InSn3 (#122) was studied in r2SCAN+rVV10, where its atomic volume equals 27 Å³ per atom.
A (001)-oriented surface of Nb7Mo4ReO32 (#1) was studied in r2SCAN meta-GGA (remark: may be polar), where its E_surf equals 0.9 J m⁻².
Within r2SCAN+rVV10, CsNb16Si4Te16 (#83) is found to have a B0 of 29 GPa.
Ni2AlSi (#194) was studied in r2SCAN meta-GGA, where its B0 equals 182 GPa.
Within r2SCAN meta-GGA, SrMg2AlN3 (Pbca) is found to have a crystal density of 3.70 g cm⁻³ and a cohesive energy of 4.39 eV/atom.
K6FeSb5S12 (C2) was studied in HSE06 hybrid DFT, where its theoretical direct band gap equals 1.95 eV and its theoretical SOC-corrected band gap equals 1.92 eV.
Within r2SCAN+rVV10, a (211)-oriented surface of RhCuAl2 (#225) is found to have a vacuum work function of 4.5 eV.
GdH9C6O9 (#4) was studied in r2SCAN meta-GGA, where its B0 equals 20 GPa.
Cu2PdPtO4 (#58) was studied in r2SCAN meta-GGA, where its total magnetic moment per atom equals 0.0 μB/atom.
Within HSEsol, Mg3MoO6 (#148) is found to have a ΔEf of -2.5 eV/atom.
Within r2SCAN meta-GGA, NaSc6OsI12 (#148) is found to have a crystal density of 4.80 g cm⁻³, an energy relative to competing phases of 24 meV/atom and a cohesive energy of 3.71 eV/atom.
CuMg2ScO4 (#164) was studied in r2SCAN meta-GGA, where its total magnetic moment per atom equals 0.0 μB/atom.